{"compound": "zirconium platinum germanide ZrPtGe", "space_group": "F4̄3m", "method": "PET-OMat-S (machine-learned potential)", "formation energy [eV per atom]": -1.01}
{"compound": "intermetallic Ta₂W₂Nb", "space_group": "I4mm", "method": "hybrid DFT (HSE06)", "volume [Å³ per atom]": 17.0}
{"compound": "ordered BaZn₀.₇₅Cd₀.₂₅Sn", "space_group": "Imm2", "method": "HISS", "remark": "doubtful: the cell and its end members may not have kept one structure", "energy of mixing from BaZnSn and BaCdSn in the P63/mmc structure [meV/atom]": 5.290}
{"compound": "intermetallic Sr₃HfTi₂Pt₆", "space_group": "Cmmm", "method": "DFT (r2SCAN)", "formation energy [eV per atom]": -0.90}
{"compound": "rubidium indium oxide RbInO₂", "space_group": "R3̄m", "system": "uniaxial [0001] strain of +1.5%", "method": "DFT (r2SCAN)", "calculated band gap [eV]": 2.71}
{"compound": "BiAgFr₂Br₃Cl₃", "space_group": "Fmm2", "method": "PBE0-1/3", "calculated band gap [eV]": 3.67}
{"compound": "BSiPN₄", "space_group": "R3", "system": "+4.5% biaxial strain parallel to (101̄0)", "method": "hybrid DFT (HSE06)", "calculated band gap [eV]": 5.19}
{"compound": "ordered Cd₀.₅Mg₀.₅Se₀.₂₅Te₀.₇₅", "space_group": "R3m", "method": "PET-OMAD-S (machine-learned potential)", "bulk modulus [GPa]": 39}
{"compound": "CuAl2-type In₂Ag", "system": "-4.5% biaxial strain parallel to (110)", "method": "HISS", "lowest optical phonon at the zone centre (negative if imaginary) [cm⁻¹]": 44.51}
{"compound": "ordered Mg₀.₂₅Hg₀.₁₂₅Zn₀.₆₂₅S", "space_group": "P3m1", "method": "hybrid DFT (HSE06)", "lowest optical phonon at the zone centre (negative if imaginary) [cm⁻¹]": 22.74}
{"compound": "yttrium scandium aluminum nitride YSc₂Al₃N₆", "space_group": "P3̄m1", "method": "DFT (PBEsol)", "remark": "without LO-TO splitting", "highest zone-center phonon frequency [cm⁻¹]": 706}
{"compound": "intermetallic MgRh₅", "space_group": "R32", "method": "hybrid DFT (HSE06)", "volume [Å³ per atom]": 13.8}
{"compound": "MoNbSSe₃", "space_group": "P3m1", "method": "DFT (PBEsol)", "remark": "doubtful: it includes the strain energy of another functional's geometry", "formation energy [eV per atom]": -0.81}
{"compound": "Y6LuScO2", "space_group": "Fm-3m", "method": "rev-vdW-DF2", "remark": "doubtful: it includes the strain energy of another functional's geometry", "formation energy [eV per atom]": -1.21}
{"compound": "GaAl2P3", "space_group": "Immm", "method": "DFT (r2SCAN)", "density of states within about 0.2 eV of the Fermi level [states/eV per atom]": 0.395}
{"compound": "zirconium titanium vanadium oxide Zr₂Ti₃VO₂", "space_group": "Imm2", "system": "-3.6% [010] uniaxial strain, lateral dimensions fixed", "method": "WC", "density of states within about 0.2 eV of the Fermi level [states/eV per atom]": 0.637}
{"compound": "Zn₂Sc₂AsSbO₂", "space_group": "P4mm", "method": "PET-MAD-S 1.6 (machine-learned potential)", "elastic constant C44 [GPa]": 7.87, "Poisson's ratio (Hill average)": 0.368}
{"compound": "GaAl₃In₂As₄P₂", "space_group": "Cm", "system": "at 3 GPa", "method": "PET-OMat-S+D3(BJ) (machine-learned potential)", "volume [Å³ per atom]": 22.7}
{"compound": "intermetallic Nb₂Ti₃Mn", "space_group": "R3̄m", "method": "hybrid DFT (HSE06)", "formation energy [eV per atom]": 0.21}
{"compound": "1T-TiS2", "space_group": "P-3m1", "system": "-2% uniaxial strain along [11-20]", "method": "HSE06+D3(BJ)", "remark": "without LO-TO splitting", "highest zone-center phonon frequency [cm⁻¹]": 423}
{"compound": "BiMgSbF₈", "space_group": "Cm", "method": "TM", "calculated band gap [eV]": 4.51}
{"compound": "CrAgTe4", "space_group": "P2/m", "method": "optPBE-vdW", "remark": "not the ground state", "density of states within about 0.2 eV of the Fermi level [states/eV per atom]": 0.417, "spin polarisation near the Fermi level [%]": -18.11, "largest spin moment on one atom [μB]": 2.844}
{"compound": "Cd₆SeTe₅", "space_group": "P3m1", "method": "DFT (r2SCAN)", "lattice constant a [Å]": 4.586, "lattice constant c [Å]": 22.52, "density [g/cm³]": 5.634, "mean distance to the nearest neighbour [Å]": 2.791}
{"compound": "ordered Cd₀.₅Zn₀.₅S₀.₇₅Te₀.₂₅", "space_group": "R3m", "method": "DFT-LDA", "volume [Å³ per atom]": 23.4}